Computed values

formula & case & theory & remark & energy measured from that of the polar configuration [meV per 5-atom cell] \\
\hline
2D Ga$_2$Se$_3$ monolayer of the α-In$_2$Se$_3$ structure type & in a form with sixfold metals and the middle anion centred (AbCaB), on the polar form's lattice & LDA & not checked against measurements; the gap closes away from the polar form, so it's sensitive to the k-mesh & 339.89 \\